{"formula": "Zr6C2N", "sg": "P42/mnm, #136", "case": "(001) surface plane, 10.0 Å film", "xc": "hybrid DFT (HSE06)", "work function φ [eV]": 3.07}